First-principles data

crystal	symmetry	case	method	formation energy [eV]
Nb3Ti5C4	Cm	neutral carbon monovacancy (site 3 of 3), 24-atom host supercell, chemical potentials taken from the elemental phases	r2SCAN	2.84